V$_{4}$GaIn$_{3}$O$_{16}$ (C2, no. 5)
functional: PBEsol+DMFT
maximum long-time d-shell magnetic moment in the paramagnetic phase: 0.000 Bohr magnetons
largest instantaneous d-shell magnetic moment: 1.454 Bohr magnetons